Calculated properties

CaRhAlSi2 (I-4m2) by r2SCAN -> absorption of a small sphere in water (400 to 700 nm) 15 μm²/μm³, absorption of a small sphere in water (700 to 1350 nm) 6.8 μm²/μm³
NbPd2Pt2 (C2/m) by r2SCAN -> permittivity at 633 nm (ε1) 12, permittivity at 633 nm (ε2) 37
Ba4NbAs4 (P42/nmc) by r2SCAN -> mean spins with what they induce (Nb) 0.91 μB
sulvanite-type Cu3TaSe4 by r2SCAN -> energy above hull 0.0 meV/atom, cohesive energy 4.32 eV/atom, density 6.27 g/cm³, formation energy with spin-orbit coupling -0.598 eV/atom
PtTe2S6 (C2/m) by HSE06 -> computed band gap 1.17 eV
Pu5Ru3 (I4/mcm) by r2SCAN -> interband ε2 (3 eV) 21, interband ε2 (5 eV) 9.6
AuTeSe (P2/c) by r2SCAN+rVV10 -> states at the Fermi level per eV per atom of its element (Au 5d) 0.092, states at the Fermi level per eV per atom of its element (Te 5s) 0.018, states at the Fermi level per eV per atom of its element (Te 5p) 0.26, states at the Fermi level per eV per atom of its element (Se 4p) 0.20
TaF5 (C2/c) by r2SCAN+rVV10 -> mean Bader charge (Ta) 3.28 e, mean Bader charge (F) -0.66 e
Nb2Pd6Pt (C2/m) by r2SCAN -> wavelength (dip in reflectance) 440 nm, reflectance (dip in reflectance) 57 %
Cs2USe3 (Cmcm) by r2SCAN+rVV10 -> electron density of states mass 9.8 m_e, effective density of conduction states at 300 K 7.7e+20 per cm³, distance to the next conduction band of its spin 0.07 eV, hole density of states mass 22 m_e, effective density of valence states at 300 K 2.5e+21 per cm³, distance to the next valence band of its spin 0.18 eV
YPdGe3 (Cmmm) by r2SCAN -> mean interband ε2 from 800 to 2500 nm 30
Zr5Co2Au (I4/mcm) by r2SCAN -> states at the Fermi level 0.68 per eV per atom
ZrTa3V8 (P3m1) by r2SCAN -> interband ε2 (3 eV) 20, interband ε2 (5 eV) 13
Ca2ScZrAs4 (P2/m) by r2SCAN -> mean interband ε2 from 800 to 2500 nm 14
MgMoF6 (R-3) by r2SCAN+U -> elastic constant (C15) 4.8 GPa
LiCoS2 (P-3m1) by r2SCAN -> electron mass (in the ab plane) 0.74 m_e, electron mass (along c) 1.2 m_e
Sc6PtSb2 (P-62m) by r2SCAN -> interband ε2 (3 eV) 11, interband ε2 (5 eV) 8.4
Rb8Sb2Se (Immm) by HSE06 -> computed least direct gap 1.05 eV, computed band gap with spin-orbit coupling 0.87 eV, computed least direct gap with spin-orbit coupling 0.96 eV
Tl3Ge2Br7 (I4/mmm) by r2SCAN+rVV10 -> distance to the next valence band 0.35 eV
BaCa2MgCu (P4/mmm) by r2SCAN -> colour CIELAB (L*) 81, colour CIELAB (a*) -4, colour CIELAB (b*) 13, colour CIELAB (C*) 13
ScAgAuGa (F-43m) by r2SCAN -> bulk modulus 113 GPa
Pa2GeSbH2 (P-3m1) by r2SCAN -> field gradient Vzz (Ge) 0.36 ×10²¹ V/m², field gradient's asymmetry (Ge) 0.00, quadrupole coupling size (Ge) 1.71 MHz, highest NQR line (Ge) 0.285 MHz, field gradient Vzz (Sb) 0.058 ×10²¹ V/m², field gradient's asymmetry (Sb) 0.00
Cs3TlCu2Br8 (P-3m1) by r2SCAN+rVV10 -> formation energy -1.19 eV/atom
Tb4Si2O7S3 (I4_1/amd) by r2SCAN -> electron effective mass 1.60 m_e
CaV2B6 (Immm) by r2SCAN -> unscreened plasma energy of free electrons 3.81 eV, least unscreened plasma energy over polarisations 3.69 eV, lowest plasmon 20.13 eV, plasmonic quality −ε1/ε2 at 633 nm 0.06, sunlight absorbed by an opaque piece 45 %, daylight through a 10 nm film 30 %
Nd3CuGeSe7 (P6_3) by r2SCAN+rVV10 (remark: 4f levels left out) -> gap slope with pressure -12.6 meV/GPa, computed gap slope with log volume 0.78 eV, computed least direct gap slope with log volume 0.73 eV, hydrostatic bulk modulus 62.2 GPa
BaAg2In (R-3m) by r2SCAN -> reflectance (450 nm) 36 %, reflectance (550 nm) 61 %, reflectance (633 nm) 61 %, reflectance (650 nm) 62 %
TiRuAl2 (F-43m) by r2SCAN + SOC -> valence spin splitting 0.00 meV, conduction spin splitting 0.00 meV, conduction spin splitting coefficient α 0.11 eV Å
MgCuAl4 (Cmcm) by r2SCAN -> colour CIELAB (L*) 88, colour CIELAB (a*) -1, colour CIELAB (b*) -4, colour CIELAB (C*) 4
Tl2CdBr2Cl2 (Ama2) by HSE06 -> computed band gap 3.75 eV
LiTl2PaTe4 (P2/m) by r2SCAN+rVV10 -> electron density of states mass 7.2 m_e, effective density of conduction states at 300 K 4.8e+20 per cm³, distance to the next conduction band 0.06 eV, hole mass 0.74 m_e, hole density of states mass 0.91 m_e, effective density of valence states at 300 K 2.2e+19 per cm³
LaRu2B2 (I4/mmm) by r2SCAN -> states at the Fermi level per eV per atom of its element (La 5d) 0.62, states at the Fermi level per eV per atom of its element (La 4f) 0.040, states at the Fermi level per eV per atom of its element (Ru 4d) 0.43, states at the Fermi level per eV per atom of its element (B 2p) 0.22